Calculated properties

Q: What does HSE06 give for BaCaYSbO6 (space group F-43m)?
A: The calculated band gap is 5.29 eV.

Q: What does HSE06 give for Mg2Ge3O8 (space group C2/m)?
A: The calculated band gap is 5.32 eV.